compound & symmetry & theory & volume [Å³/atom] \\
\hline
AgAlSn & No. 11 & r2SCAN & 20 \\